Within optB88-vdW//r2SCAN+rVV10, the reaction HfCp2Cl2 → C10H9Cl2Hf* + H* (by C-H scission; HfCp2Cl2 = dichlorobis(cyclopentadienyl)hafnium) at a full inhibitor layer of bis(dimethylamino)dimethylsilane (bound by SiMe2(NMe2)2 → SiC6H17N2* + ½ H2; 1.9 per nm²) on bare Ru(0001) (1.57 nm² cell) (remark: not checked against measurements; an unconfirmed saddle; the inhibitors move aside, over an unknown barrier) is found to have a transition-state energy (relative to the separated reactants) of 0.94 eV, an activation barrier (from the adsorbed state) of 1.75 eV and a shift of the transition-state energy by the inhibitor (inhibited less uninhibited surface, each at its best site) of 2.32 eV.
Within HSE06-D3(BJ)//r2SCAN+rVV10, the reaction [C6H5N]H* + MoCl5 → [C6H5N]MoCl4* + HCl at a full inhibitor layer of aniline (bound by aniline → C6H6N* + H*; 1.4 per nm²) on dehydrated a-SiO₂ (1.4 free OH nm⁻², strained and exposed Si) (1.45 nm² cell) (remark: not checked against measurements; its electronic state is in doubt; one patch of a glass that a learned potential made; the slab has a lower form) is found to have a transition-state energy (relative to the separated reactants) of 0.76 eV and an activation barrier (from the adsorbed state) of 1.85 eV.
The reaction [C4H10O3Si]H* + MoCl5 → [C4H10O3Si]MoCl4* + HCl at a full inhibitor layer of butyltrihydroxysilane (bound by Si(nBu)(OH)3 → SiC4H11O3* + ½ H2; 5.4 per nm²), less one molecule per cell, on clean W(110) surface (1.48 nm² cell) was studied in rev-vdW-DF2//r2SCAN+rVV10 (remark: not checked against measurements; an unconfirmed saddle; the reference layer relaxed to a lower form), where its transition-state energy (relative to the separated reactants) equals -0.79 eV.
The reaction RuO4 → RuO3* + O* at a full inhibitor layer of 2,2,6,6-tetramethyl-3,5-heptanedione (enol) (bound by Hthd → C11H19O2* + ½ H2; 1.3 per nm²), less one molecule per cell, on bare Cu(111) (1.48 nm² cell) was studied in optB88-vdW//r2SCAN+rVV10 (remark: not checked against measurements; the inhibitors move aside, over an unknown barrier), where its transition-state energy (relative to the separated reactants) equals -2.18 eV, its activation barrier (from the adsorbed state) equals 0.89 eV, its shift of the transition-state energy by the inhibitor (inhibited less uninhibited surface, each at its best site) equals -0.28 eV and its reaction energy (from the separated reactants to the adsorbed products) equals -2.44 eV.
The reaction F* + aniline → NHPh* + HF on a-Al₂O₃ (F coverage: 7.2 nm⁻²) (1.11 nm² cell) was studied in rev-vdW-DF2//r2SCAN+rVV10 (remark: r2SCAN+rVV10 missed its lab check on barriers; one patch of a glass that a learned potential made; the slab has a lower form), where its transition-state energy (relative to the separated reactants) equals 0.36 eV.
Within ωB97M-V//r2SCAN+rVV10, the reaction N-H* + HfCp(NMe2)3 → N-Hf(C5H5)(NMe2)2* + HNMe2 (HfCp(NMe2)3 = (cyclopentadienyl)tris(dimethylamido)hafnium) at a full inhibitor layer of pivalic acid (bound by tBuCOOH + NH2* → C5H9O2* + NH3; 3.4 per nm²), less one molecule per cell, on amorphous Si3N4 with 4.3 NH2 and 4.3 NH per nm² (1.16 nm² cell) (remark: not checked against measurements; from a constrained structure, not a true saddle; its edge-sharing tetrahedra may be unusually reactive; one patch of a glass that a learned potential made; the slab has a lower form) is found to have a transition-state energy (relative to the separated reactants) of 2.80 eV, an activation barrier (from the adsorbed state) of 3.72 eV and a shift of the transition-state energy by the inhibitor (inhibited less uninhibited surface, each at its best site) of 3.34 eV.
The reaction [CHO2]* + Ru(tmm)(CO)3 → [CHO2]Ru(tmm)(CO)2* + CO (Ru(tmm)(CO)3 = tricarbonyl(trimethylenemethane)ruthenium) at a full inhibitor layer of HCOOH (bound by HCOOH → CHO2* + ½ H2; 5.6 per nm²), less one molecule per cell, on clean TiN(100) surface (1.78 nm² cell) was studied in optB88-vdW//r2SCAN+rVV10 (remark: not checked against measurements), where its transition-state energy (relative to the separated reactants) equals 0.78 eV, its activation barrier (from the adsorbed state) equals 1.87 eV, its reaction energy (from the separated reactants to the adsorbed products) equals 0.48 eV and its reaction energy (from the separated reactants to the separated products) equals 1.03 eV.